DFT results

Co$_7$In in Fm$\bar{3}$m by DFT (r2SCAN) (remark: doubtful: two programs disagree under PBEsol) -> B$_0$ 173 GPa